Formula & Symmetry & System & Functional & Remark & Result & experimental value \\
\hline
NaV2O5 & Pmmn & - & r²SCAN+U & - & formation energy -2.42 eV per atom & - \\
Ca4MgSn3 & I4/mcm & - & r²SCAN+rVV10 & - & ratio of the second-greatest to the greatest of the three principal plasma energies 0.53; share of sunlight that a flat surface absorbs 54 %; transmittance of daylight through a film 200 nm thick 0.00 %; plasmonic quality −ε1/ε2 at 555 nm 0.00; reflectance at 555 nm 51 %; contrast of the reflectance between polarisations at 555 nm 0 points & - \\
dysprosium orthogallate (DyGaO$_{3}$) & Pnma & - & r²SCAN+rVV10 & - & volume 10.9 Å³ per atom & - \\
As1 Au2 Cu1 Te4 & I$\bar{4}$2m & - & the Boltzmann equation for a metal (r²SCAN, scaled by Ziman's formula, with PBEsol's spin-orbit correction) & - & phonon-limited resistivity at 77 K by Ziman's formula in r2SCAN, with any correction for spin-orbit coupling 38.71 μΩ cm & - \\
Mg2Pt2Ga & Immm & - & DFT (r2SCAN) & - & volume 17.2 Å³ per atom & - \\
LaAg10Zn2 & Fmmm & - & DFT (r2SCAN) & - & shear modulus 24 GPa; Young's modulus 67 GPa & - \\
1T-lithium titanium disulfide & - & - & r²SCAN+rVV10 & the magnetic order is undecided & largest atomic moment 0.62 μB; magnetisation 0.15 T; size of the spin polarisation at Fermi level 27 %; lead of parallel spins over the best other order 3 meV per magnetic atom & - \\
CoMn2O4 & I41/amd & temperature: 300, mass of: Co, mass: 24.3 & Boltzmann equation in r²SCAN+U, with Co's mass set to 24.3 & - & mean width of the phonons, as a share of their frequency, at 300 K by the Boltzmann equation in r2SCAN+U, with one element's mass changed 1.04 %; share of the lattice thermal conductivity that is tunnelling between modes at 300 K by the Boltzmann equation in r2SCAN+U, with one element's mass changed 2.57 %; share of the heat-carrying phonons' scattering that is by four-phonon collisions at 300 K by the Boltzmann equation in r2SCAN+U, with one element's mass changed 4.9 %; free path beyond which half of the heat is carried at 300 K by the Boltzmann equation in r2SCAN+U, with one element's mass changed 105.7 nm & - \\
As4 K2 Si1 Zn3 & C222 & - & DFT (r2SCAN) & - & volume 23.4 Å³ per atom & - \\
Ca3 Li4 & P$\bar{6}$m2 & - & vdW-DF-cx & - & volume 31.2 Å³ per atom & - \\
Mg3HgSe4 & P-43m & - & DD-r²SCANH with spin-orbit coupling & - & excess of the least direct gap over the band gap by DD-r2SCANH 0.00 eV & - \\
Li1 Nb1 Ni1 O4 & P4$_{3}$22 & - & r²SCAN+U & - & density 4.87 g/cm³; energy above competing phases 45 meV/atom & - \\
Pb2TeSe & R-3m & (10-14) surface & DFT (r2SCAN) & - & ionization potential 4.71 eV & - \\
spinel cadmium indate & - & - & DFT (r2SCAN) & - & lattice thermal conductivity in its best direction at 300 K by the Boltzmann equation in r2SCAN 16.51 W/(m K) & - \\
chalcopyrite copper gallium sulfide & - & - & HSEsol & - & calculated band gap 2.20 eV & band gap = 2.38 eV (chalcopyrite, 298 K) \\
Sc5Rh & C2/m & - & DFT-PBEsol & - & formation energy -0.31 eV per atom & - \\
AcMn2O6 & P-31m & - & DFT (r2SCAN) & - & density 6.34 g/cm³; energy above competing phases 31 meV/atom; cohesive energy 5.43 eV/atom; states at Fermi level 0.44 per eV per atom & - \\
Fe4 Ge1 Ni15 & P4/mmm & - & DFT (r2SCAN) & - & calculated band gap 0.00 eV & - \\
O1 Ti5 & C2/m & - & DFT (r2SCAN) & - & shear modulus 73 GPa; Young's modulus 188 GPa & - \\
Ca1 F6 Zn2(11$\bar{2}$0) surface & P$\bar{3}$1m & - & DFT (r2SCAN) & - & surface energy 0.66 J/m² & - \\
In1 S3 Sc1(010) surface & Cmc2$_{1}$ & - & r²SCAN+rVV10 & - & ionization potential 6.73 eV & - \\
Br1 Nd1 Ni1 & P$\bar{3}$m1 & - & r²SCAN+rVV10 & - & lattice thermal conductivity in r2SCAN with dispersion forces at 300 K in the best direction 4.9 W/(m K) & - \\
magnesium dimolybdate (MgMo$_{2}$O$_{7}$) & Pa$\bar{3}$ & - & r²SCAN+U & - & electronic permittivity 2.74; lowest optical vibration 48 cm⁻¹; highest vibration at Γ, with the longitudinal shift 1015 cm⁻¹; largest principal refractive index 1.66; largest principal Born charge of Mo 4.23 e & - \\
Ba3 N2 O1 Zn1 & P4/mmm & start: r²SCAN & G0W0 from r²SCAN & - & least direct gap by G0W0 from r2SCAN 1.55 eV; excess of the least direct gap over the band gap by G0W0 from r2SCAN 0.06 eV & - \\
Cu2 In2 S3 Te1(11$\bar{1}$) surface & C2 & - & DFT (r2SCAN) & - & surface energy 0.43 J/m² & - \\
Hf1 Si2 Ta3 & Fmm2 & - & r²SCAN, for the best-conducting or the mean polarisation & above a zero of ε1 at 1.45 eV that is too damped to count & energy of the lowest plasmon for the best-conducting or the mean polarisation 20.63 eV & - \\
La3BiO6 & R-3 & - & hybrid DFT (HSE06) & - & formation energy -2.90 eV per atom & - \\
B1 Li1 Si1 & F$\bar{4}$3m & - & DFT (r2SCAN) & - & formation energy -0.18 eV per atom & - \\
Al2AsP & R3m & - & DFT (r2SCAN) & - & formation energy -0.68 eV per atom & - \\
Ca1 O8 Te3 & C2/c & - & hybrid DFT (HSE06) & - & calculated band gap 3.65 eV & - \\
In5 Ir1 & I4/mcm & - & Meep, on r²SCAN & - & wire-grid extinction ratio at 248 nm 23.5 dB; wire-grid transmittance at 248 nm 54 % & - \\
Ge2N3H & Cmc21 & - & DFT (r2SCAN) & - & density 4.51 g/cm³; energy above competing phases -8 meV/atom; cohesive energy 4.29 eV/atom & - \\